Computed values

r2SCAN+rVV10 gives TiBiNaO<sub>4</sub> (#57) a minimum VB1–VB2 splitting over states near the VBM of 0.00 eV, a m<sub>h</sub>* along the lightest direction of 1.24 m_0, an absolute VBM offset between spin channels of 0.00 eV and a vertical energy spacing from the valence band edge to the next band below of 0.29 eV.